Simulation summary

Formula  System  Functional  net atomic charge of Mo in the product from Hirshfeld population analysis [e]  Reaction-centre Si charge in the product by Hirshfeld partitioning [e]
gas-phase reaction Mo(N(CH3)2)4 + cyclo[NHSiH2NHSiH2] → Mo(NHSiH2NHSiH2N(CH3)2)(N(CH3)2)3  second reactant: a molecular model of a silazane ring of two Si; surface modeled: silicon nitride  ωB97X-D3(BJ)  0.66  0.39